Si$_2$CSn (Fmm2, #42), (001) plane strained biaxially by +2.4% by GGA-PBEsol → mean atomic volume 19.1 Å3/atom
AlInV2O8 (C2/m) by SCAN (remark: doubtful: it includes the strain energy of another functional's geometry) → ΔE$_{mix}$ vs. Cmcm InVO$_4$ and Cmcm AlVO$_4$ -4.571 meV atom⁻¹
B$_5$N$_3$PAs (Imm2, #44), strained +1.5% in shear between [001] and [100] by r²SCAN → energy relative to the unstrained structure 1.450 meV atom⁻¹, shear stress τ 3.719 GPa
TaAsO$_5$ (P4/n, #85) by HSE12 → calculated E$_{gap}$ 5.86 eV